crystal, symmetry, functional, "⟨d_NN⟩ (Bi site, 4-fold coordination) [Å]"
AgCuBi2S2Te2, C2, r2SCAN, 2.892